First-principles data

Formula	Symmetry	System	Theory	Remark	Result
alpha-aluminum oxide	-	point defect Se_O, charge +1, spin 1/2, about C2 symmetry, nucleus: O with 4 Al at 1.83 to 2.11 Å, 2.77 Å from the atom with the most spin, mean of 2 alike	r2SCAN on HSE06 geometries	this charge is never the stable one; in a test radical the isotropic part was over 25% off the all-electron value	¹⁷O hyperfine coupling (Axx + Ayy + Azz)/3 -6.26 MHz; ¹⁷O anisotropic HFCC A_aniso (A∥ = A_iso + 2A_aniso) -2.91 MHz
monoclinic HfO2	P21/c	N on O's site next to Zr on Hf's site, charge 0, spin 1/2, on the O site with 3 Hf at a mean 2.08 Å, about C1 symmetry, nucleus: O with 3 Hf at 2.14 to 2.26 Å and 1 Zr at 2.25 Å, 2.97 Å from the atom with the most spin	HSE06	this charge is never the stable one	¹⁷O hyperfine coupling (Axx + Ayy + Azz)/3 -4.81 MHz; ¹⁷O anisotropic HFCC A_aniso (A∥ = A_iso + 2A_aniso) -2.45 MHz; quadrupolar coupling constant χ of oxygen-17 -0.59 MHz; electric field gradient asymmetry parameter 0.43; atomic spin population (Voronoi partitioning) 0.015 electrons; s contribution to the site's PAW-sphere spin magnetisation 0.001 electrons